Calculated properties

[VASP (PBEsol)] crystal of ZnO grown under hydrogen at 10^0 bar, anion share 1 and a temperature of 1300 °C, with lithium doping of 10^20.2 per cm³ (remark: hydrogen from H2 or its compound with the anion, whichever gives it the lower chemical potential): Fermi level at 300 K = 0.0475 eV, acceptor level = 0.234 eV, log10 of the compensating charge per cm³ = 15.42, log10 of the solubility per cm³ = 21.48, supersaturation = -0.772 eV